Calculated properties

## AlCl adsorbate on a hydroxylated α-Al2O3(0001) surface with a bridging OH coverage of 15.3 per nm², coverage 0.73 per nm², intact
ωB97M-V//r²SCAN+rVV10 results
remark: not checked against measurements; partly dissociated, with a bond stretched by over 18%
Ead (negative values indicate attraction to the surface): -1.14 eV

## aqueous-phase Si–Si bond scission by water (aided by H3PO4) in the SiH(SiH3)(OH)-SiH3 cluster model of Si, 3 further explicit waters, etchant at 1 mol/L, associative path
LC-ωPBE-D3(BJ)/SMD//B3LYP-D4 results
remark: this method missed its lab check
Gibbs energy change ΔG for forming the prereaction complex from the separated reactants at 25 °C: 13.0 kJ mol⁻¹
Gibbs free energy of the first transition state (Si-O bond formation and H transfer) relative to the separated reactants at 25 °C: 93.1 kJ mol⁻¹
ΔGIM relative to the sum of the isolated reactants (adduct intermediate, T = 25 °C): 93.2 kJ mol⁻¹
relative Gibbs energy of TS2 at 25 °C (Si-Si bond cleavage and 2 H transfers, separated reactants = 0): 115.6 kJ mol⁻¹
G(product complex) − G(separated reactants) at 25 °C: -60.2 kJ mol⁻¹

## gas-phase reaction InCl2(OSiH3) → InCl(OSiH3) + Cl
ωB97M(2)//PBE0-D3(BJ) results
remark: not checked against measurements
bond strength as the dissociation enthalpy at T = 298 K: 361.1 kJ mol⁻¹

## hydroxylated (101) surface of α-cristobalite SiO2, 4.9 OH nm⁻², all single silanols, reaction O-Sn(NMe2)3* + O3 → O-Sn(NMe2)2(NMeCH2-OOOH)* (oxidant's insertion; following O-H* + Sn(NMe2)4 → O-Sn(NMe2)3* + HNMe2; the grafted Sn is bonded to one O of the surface), 1.63 nm² cell
r²SCAN+rVV10 results
ZPE contribution to the saddle-point energy relative to the separated reactants: -0.09 eV
zero-point vibrational energy (ZPVE) correction to the reaction energy of the product relative to the separated reactants: 0.14 eV

## H–Si(100)(2×1) with one Si–H bond per dimer atom, band of the Si-B stretch of B bonded to two Cl and Si (mixed with the symmetric B-Cl stretch of Cl bonded to B; one mode per cell) at the reacting site after the step Si-H* + BCl3 → Si-BCl2* + HCl, 1.2 nm² cell
PBEsol results
remark: not checked against measurements; the product may have lower forms; rough, from few k-points
IR intensity per cell summed over both in-plane directions: 140 km/mol

## ionizing electron–molecule collision e + In(SiH3) → SiH3 + In⁺ + 2e in the gas phase
PBE0-D3(BJ)//ωB97X-D3(BJ) results
remark: not checked against measurements
thermochemical threshold at 0 K: 7.85 eV

## beta-Ga2O3 in C2/m, interstitial H next to interstitial H, charge 0, atom: O with 3 Ga at 1.83 to 1.94 Å, 1.9 Å from the defect
r2SCAN results
QTAIM atomic charge of O in the ground state: -1.30 e
O Bader charge variation ΔQ with respect to the perfect lattice: 0.00 e

## a-InGaZnO4 (low density, 4.75 g/cc), O atom (bonded to 1 In and 2 Ga; 2.92 Å from the defect) at an O vacancy (charge 0; the missing O was bonded to 3 In; nearest metals In at 1.8 Å, In at 1.9 Å, In at 2.3 Å, Ga at 3.2 Å and Zn at 3.6 Å)
HSE06 on r²SCAN geometries results
remark: such values missed their lab check; a learned potential made the glass
¹⁷O quadrupolar coupling constant C_Q: 6.27 MHz

## wurtzite GaN with Ca on 12.5% of the cation sites and Ti on 12.5% of the cation sites, stress-free, one quasi-random Ga36Ca6Ti6N48 cell
LDA results
remark: the same calculation in r2SCAN+rVV10 missed its lab check
optical dielectric constant normal to the c-axis: 6.34
high-frequency dielectric constant parallel to the c axis: 6.57

## hexagonal ruthenium in P63/mmc, No. 194, step running along [1-210] that results from misorientation towards (10-10) on the (10-11) surface, unreconstructed, terrace ending in a close pair of planes, one layer high, from the vicinal (30-32) surface with terraces 13.4 Å wide, second lowest-energy edge termination in PBEsol, whose least coordinated atom is Ru with 6 neighbours
RPBE on rescaled PBEsol geometries results
remark: the same calculation in r2SCAN+rVV10 missed its lab check; depends on the convention for the terraces' area, here their perpendicular projection
step energy per repeat unit along the edge: 669 meV
formation energy per unit length of step edge: 245.1 meV/Å

## gaseous SnCl4(thf)⁻, doublet, in loosely held pieces, anion of: tetrachloro(tetrahydrofuran)tin
ωB97X-D3(BJ) results
vibrational zero-point energy: 3.337 eV

## tungsten (110) (clean starting surface, added chlorine coverage 7.1 nm⁻²), recoil ejection of Cl from the surface, kick along the outward normal to the Cl atom, which has 3 Cl-W bonds to the surface and is outermost, 0.85 nm² cell at 0 K, one trajectory after a recoil of 4.3 eV
r²SCAN molecular dynamics results
remark: the fragment may still share charge with the slab where its flight was stopped
spin moment inside the atomic spheres of the chlorine at 10.65 fs: 0.00 μB
spin moment inside the atomic spheres of the chlorine at 23.43 fs: 0.00 μB
spin moment inside the atomic spheres of the chlorine at 38.42 fs: 0.00 μB
spin moment inside the atomic spheres of the chlorine at 53.03 fs: 0.00 μB
spin moment inside the atomic spheres of the chlorine at 73.34 fs: 0.24 μB
spin moment inside the atomic spheres of the chlorine at 96.33 fs: 0.33 μB

## monoclinic HZO in Pc, No. 7, Hf vacancy, an ordered alloy, in its lowest form at each charge
r2SCAN results
remark: not checked against measurements
relaxation volume in charge state -4 with the Fermi level at the valence band maximum: 10.7 Å³
relaxation volume ΔV_rel of the -4 charge state, Fermi energy at the conduction band edge: 2.3 Å³
dΔE_f/dε for (001) in-plane biaxial strain (positive in tension), q = -4, εF = 0 at the VBM: -128 meV/%
strain coefficient of the formation energy for uniaxial stress along [100], tension positive, charge state q = -4, EF = VBM: 37 meV/%

## pair of neutral V and As atoms in vacuum, lowest electronic state found, classical scattering by the repulsive part of the potential, by centre-of-mass energy
scalar-relativistic ωB97M-V results
remark: not checked against measurements
momentum-transfer cross section at 100 eV: 3.77 Å²
momentum-transfer cross section at 300 eV: 2.30 Å²
momentum-transfer cross section at 1000 eV: 1.16 Å²
momentum-transfer cross section at 3000 eV: 0.583 Å²

## Pca2₁ HfO2 with 6.25% Mg on cation sites, compensated by vacancies on 3.12% of O sites, (111) film at +2% biaxial strain, one quasi-random Hf30Mg2O62 cell, single domain, axis 1 the long one and 3 along the polarization as counted from fluorite
r²SCAN+rVV10 results
remark: not checked against measurements
stiffness matrix element C11: 302 GPa
stiffness matrix element C22: 376 GPa
stiffness matrix element C33: 387 GPa
stiffness matrix element C23: 119 GPa
stiffness matrix element C13: 85 GPa
stiffness matrix element C12: 110 GPa

## transition state for the gas-phase protolysis reaction IrF6 + HI → IrF5I + HF, quartet path, step 2 of 2
ωB97X-D3(BJ) results
magnitude of ν_imag: 124 cm^-1
net Hirshfeld charge on the first reactant moiety: -0.26 e
integrated spin density on the atoms of reactant 1: 2.06

## N_O in amorphous In-Zn oxide (In:Zn = 1:5), at an O site originally bonded to Zn at 2.00 Å, Zn at 2.11 Å, In at 2.15 Å, In at 2.21 Å
HISS results
remark: a learned potential made the glass; not checked against measurements, and a related check on crystals missed; one site in one model
O vacancy filling energy relative to ½N2 (q = 0 empty, q = -1 filled, EF at the CBM, negative if exothermic): 0.66 eV
O vacancy filling energy relative to ½N2 (q = +2 empty, q = -1 filled, EF at the CBM, negative if exothermic): 0.31 eV

## hexagonal Sc5Ge3 in P63/mcm, No. 193, r2SCAN structure
LAK + Boltzmann transport with a constant mean free path results
remark: not checked against measurements
orbital magnetoresistance with the field perpendicular to the current (three-axis average, field × mean free path = 100 T nm): 2.1 %
orbital magnetoresistance with the field perpendicular to the current (three-axis average, field × mean free path = 1000 T nm): 47 %
longitudinal orbital magnetoresistance Δρ/ρ at Bℓ = 100 T nm, averaged over three axes: 0.73 %
longitudinal orbital magnetoresistance Δρ/ρ at Bℓ = 1000 T nm, averaged over three axes: 14 %

## intermediate in the gas-phase formation of RhCl(CO)2 and Al(CH2CHCH2)Cl2 from Rh(CH2CHCH2)(CO)2 and AlCl3 via ligand exchange, singlet, with both the old and the new bonds
PBE0-D3(BJ)//ωB97X-D3(BJ) results
remark: not checked against measurements
enthalpy at 298 K with respect to the infinitely separated reactants: -67.0 kJ mol⁻¹

## β-Si3N4 in P63/m, interstitial Ag, net spin 0 μB at charge -1 and 1 μB at charge -2
HSE06 results
remark: one charge is never the lowest (negative U); from an extrapolated curve; such values missed their lab check
reorganisation energy λ for q = -2, starting at the q = -1 equilibrium geometry: 2.43 eV
Huang–Rhys factor S for relaxation in charge state -2 from the geometry of charge state -1: 51

## short-circuited VN(111)/Hf0.5Zr0.5O2(001)/VN(111) capacitor with a polar Pca2_1 film and N-terminated electrodes, 8 cation planes thick, ordered alloy, rock-salt VN strained to fit the film, abrupt single-domain model, polarization counted from cubic fluorite, planes counted from the interface that the polarization points away from
r²SCAN+rVV10 results
remark: not checked against measurements; an electrode reconstructed
avg. cation Bader charge, cation plane no. 1: 2.61 e
avg. cation Bader charge, cation plane no. 2: 2.66 e
avg. cation Bader charge, cation plane no. 3: 2.66 e
avg. cation Bader charge, cation plane no. 4: 2.67 e
avg. cation Bader charge, cation plane no. 5: 2.67 e
avg. cation Bader charge, cation plane no. 6: 2.67 e

## lutetium and tantalum co-doped HfO2, antipolar orthorhombic phase (Pbca), at 6.25% and 6.25% of cation sites, respectively, stress-free, one quasi-random Hf28Lu2Ta2O64 cell
HSE06 on r²SCAN+rVV10 geometries results
remark: not checked against measurements
calculated bandgap energy (counting any defect levels): 5.41 eV

## the aqueous cleavage of the Zr-O bond of Zr(OH)3-OZr(OH)3 (a cluster model of ZrO2) by water (helped by NH3), 3 further explicit waters, etchant at 1 mol/L, hydrolysis
ωB97M-V/C-PCM//B3LYP-D4 results
remark: this method missed its lab check; rough, as its top isn't a saddle; the metal has fewer neighbors than in many solids, so may react far more easily than its film; the metal may hold too few waters; ωB97M-V's barriers on metals are below measured ones; forms with a further bridge, which can be much lower, were left out
ΔG‡ at 25 °C (maximum rise in G from the reactants or any prior minimum): 77.3 kJ mol⁻¹
log₁₀(k_TST/s⁻¹) per bond (25 °C, [etchant] = 1 M): -0.7

## gas-phase reaction SiMe3(OH) → SiMe3 + OH
r²SCAN-D4//PBE0-D3(BJ) results
remark: not checked against measurements
bond strength as the dissociation enthalpy at T = 298 K: 522.1 kJ mol⁻¹

## amorphous In2O3, O atom (bonded to 4 In; 3.65 Å from the defect) (the higher in coupling of 2 such) at an O vacancy (charge +2; the missing O was bonded to 3 In; nearest metals In at 2.2 Å, In at 2.6 Å, In at 2.7 Å, In at 3.4 Å and In at 3.7 Å)
r2SCAN results
remark: such values missed their lab check; a learned potential made the glass; includes a lasting rearrangement of the glass
¹⁷O quadrupolar coupling constant C_Q: -2.44 MHz
η (EFG): 0.40

## [HfCl2(OH)3(H2O)]− in water, octahedral, singlet
ωB97M-V/SMD//B3LYP-D4 with 12 explicit outer waters results
total IAO charge on the outer water molecules: -0.20 e

## oxygen vacancy in amorphous indium–gallium oxide (In:Ga atomic ratio 2:1), Fermi level at the conduction band minimum, against ½O2
HSE06 (relaxed in HSE06) results
remark: a learned potential made the glass; not checked against measurements
sample-to-sample σ of the lowest-site formation energy plus long-range migration barrier, q = +2: 0.32 eV

## antipolar orthorhombic (Pbca) Hf0.5Zr0.5O2 doped with 9.38 cat.% Mg, charge-compensated by oxygen vacancies on 4.69% of the O sites, stress-free, one quasi-random Zr15Hf14Mg3O61 cell
HSE06 on r²SCAN+rVV10 geometries results
remark: not checked against measurements
calculated bandgap energy (counting any defect levels): 5.20 eV

## initially bare GaN(10-10), after adsorbing 4.1 HCl per nm², removal of one surface atom as NH3(g), 0.99 nm² cell
RPBE//r²SCAN+rVV10 results
remark: not checked against measurements; an upper bound
removal energy at the easiest site found, with any ligands taken from the surface: 4.74 eV

## hexagonal boron nitride, defect pair of the N vacancy and H in an interstitial position, at the measured lattice, charge -1, spin 1/2, about Cs symmetry, nucleus: N with 3 B at 1.45 to 1.58 Å, 1.58 Å from the atom with the most spin, mean of 2 alike
PBEsol on HSE06 geometries results
isotropic hyperfine parameter A_iso of ¹⁴N: -2.73 MHz
¹⁴N dipolar HFCC A_dip (A∥ = A_iso + 2A_dip): 0.36 MHz
CQ(¹⁴N): 0.69 MHz
net spin within the atom's Voronoi cell: 0.007 electrons

## amorphous InGaZnO_x (In/Ga/Zn molar ratio 1/4/1), O atom (neighbours Zn at 1.84 Å (which has 4 O), Ga at 1.92 Å (5 O), Ga at 1.93 Å (5 O); 2.4 Å from the defect) at interstitial H (charge -1; as H on metal; nearest metals Ga at 1.6 Å, Ga at 2.5 Å, In at 2.7 Å, Ga at 2.9 Å and Ga at 3.4 Å)
LAK ΔSCF on r²SCAN geometries results
remark: not checked against measurements; a learned potential made the glass; usually not the lowest form at this charge; without the cell's charged background, about 0.2 eV higher per unit of positive charge
O 1s binding energy relative to the average for oxygen in the defect-free film: -0.76 eV

## amorphous InGaZnO_x (In/Ga/Zn molar ratio 1/3/2), O atom (bonded to 1 In, 1 Ga and 1 Zn; 3.97 Å from the defect) at interstitial H (charge -1; as a hydroxyl; nearest metals Ga at 2.5 Å, Zn at 2.5 Å, Ga at 2.6 Å, In at 3.0 Å and Zn at 3.4 Å)
r2SCAN results
remark: such values missed their lab check; a learned potential made the glass; metals trap two of the electrons, and in HSE06 such forms are almost never as stable as charge +1
¹⁷O quadrupolar coupling constant C_Q: 4.68 MHz
η (EFG): 0.41